When Rb$_2$Se$_4$TaTl (I-42m, tetragonal) is calculated with DFT (r2SCAN) (remark: doubtful), the hole mass (harmonic mean over directions) is 1.029 m_e.
We ran hybrid DFT (HSE06) on RbTlCu2I4 (I222) and found that its volume is 42.0 Å³ per atom.